MnCd2 (P4/mmm, no. 123), using the MnAl2 cell parameters by DFT-r2SCAN -> magnetic moment per atom 1.0 Bohr magnetons per atom